r2SCAN run on TaNb₆Pd (#139) finished: B_0 = 186 GPa
r2SCAN run on DyBe₁₃ (#226) finished: B_0 = 115 GPa
r2SCAN run on Ca₃Zn₄Ga₄ (#71) finished: B_0 = 53 GPa
r2SCAN run on Nb₅In₂Ga (#140) finished: B_0 = 158 GPa
r2SCAN run on Ta₅VMo₄ (#123) finished: B_0 = 210 GPa
r2SCAN+rVV10 run on BaLa2S4 (Pnma) finished: B_0 = 55 GPa
r2SCAN run on NaNdO₂ (#141) finished: B_0 = 93 GPa
r2SCAN run on LaMgNi (P-62m) finished: B_0 = 57 GPa
r2SCAN run on LaMg₄Ag₅ (#123) finished: B_0 = 65 GPa
r2SCAN run on cubic Laves phase NdMg₂ finished: B_0 = 40 GPa
r2SCAN+rVV10 run on YInTe₂ (#160) finished: B_0 = 33 GPa
r2SCAN run on Zn₃Ga₂Al₃ (#71) finished: B_0 = 81 GPa